Computed values

According to DFT-r2SCAN, the substitutional Ni-S pair (both on Cu sites) in Cu in Fm$\bar{3}$m, cubic (108-site supercell, pair separation 2.21 Å, lattice-site separation 2.53 Å, 4 common host neighbors) has a minimum S-Cu distance of 2.44 Å and a distance of the sulfur atom from its nominal lattice position of 0.32 Å.